Simulation summary

DFT (r2SCAN) predicts that tetragonal IrPt$_{2}$Sc (space group P4/mmm, No. 123) has an average volume of scandium atoms by Bader partitioning of 8.9 Å3, an average volume of iridium atoms by Bader partitioning of 17.7 Å3 and an average volume of platinum atoms by Bader partitioning of 17.6 Å3.
DFT (r2SCAN) gives hexagonal AuPdRhZn$_{3}$Zr$_{3}$ (space group P$\bar{6}$, No. 174) an average volume of zirconium atoms by Bader partitioning of 14.4 Å3, an average volume of rhodium atoms by Bader partitioning of 22.2 Å3, an average volume of palladium atoms by Bader partitioning of 22.4 Å3, an average volume of gold atoms by Bader partitioning of 23.0 Å3 and an average volume of zinc atoms by Bader partitioning of 15.2 Å3.
DFT (r2SCAN) predicts that Mg6PdBi2 (space group P-62m) has an average volume of magnesium atoms by Bader partitioning of 8.1 Å3, an average volume of palladium atoms by Bader partitioning of 53.0 Å3 and an average volume of bismuth atoms by Bader partitioning of 52.8 Å3.
r²SCAN+rVV10 gives monoclinic Be$_{2}$Br$_{6}$Hg (space group C2/c, No. 15) an average volume of mercury atoms by Bader partitioning of 23.8 Å3, an average volume of beryllium atoms by Bader partitioning of 2.1 Å3 and an average volume of bromine atoms by Bader partitioning of 35.9 Å3.
DFT (r2SCAN) gives hexagonal AsGaHf$_{4}$N$_{2}$ (space group P$\bar{6}$m2, No. 187) an average volume of hafnium atoms by Bader partitioning of 13.3 Å3, an average volume of gallium atoms by Bader partitioning of 23.2 Å3, an average volume of arsenic atoms by Bader partitioning of 21.5 Å3 and an average volume of nitrogen atoms by Bader partitioning of 12.4 Å3.
DFT (r2SCAN) predicts that tetragonal In$_{3}$Mg (space group P4/mmm, No. 123) has an average volume of magnesium atoms by Bader partitioning of 8.5 Å3 and an average volume of indium atoms by Bader partitioning of 29.9 Å3.
r²SCAN+rVV10 predicts that monoclinic CeRb$_{2}$Se$_{4}$Sn (space group P2/m, No. 10) has an average volume of rubidium atoms by Bader partitioning of 28.9 Å3, an average volume of cerium atoms by Bader partitioning of 20.2 Å3, an average volume of tin atoms by Bader partitioning of 23.8 Å3 and an average volume of selenium atoms by Bader partitioning of 37.8 Å3.
r²SCAN+rVV10 gives Ag2HgSiTe4 (space group I-42m) an average volume of silver atoms by Bader partitioning of 24.9 Å3, an average volume of mercury atoms by Bader partitioning of 29.9 Å3, an average volume of silicon atoms by Bader partitioning of 16.9 Å3 and an average volume of tellurium atoms by Bader partitioning of 37.9 Å3.